Calculated properties

Within DFT-r2SCAN, CoRhGe2 in P21/c is found to have a mean atomic volume of 14.2 Å³/atom.
UB$_2$O$_6$ in C2/c, monoclinic was studied in r2SCAN+rVV10, where its mass density equals 5.27 g cm⁻³, its energy above the lowest-energy combination of other phases equals -12 meV atom⁻¹ and its cohesive energy of the solid equals 6.85 eV per atom. As measured, it has a density of 5.1 g/cm³ (calculated from X-ray cell, X-ray diffraction).
Within DFT-HSE06, Ti$_4$AlC$_3$ in P6$_3$/mmc, hexagonal is found to have a computed VBM–CBM gap of 0.00 eV.
Mg$_2$Ni$_3$O$_8$ in C2/m, monoclinic was studied in r2SCAN+U, where its net spin moment equals 0.00 Bohr magnetons per atom.